- Cs2InCrI6 (#225): HSE (remark: not the ground state) calculated E_gap 1.09 eV
- RuPdSi4 (#166): LDA (remark: doubtful: it includes the strain energy of another functional's geometry) formation enthalpy -0.35 eV/atom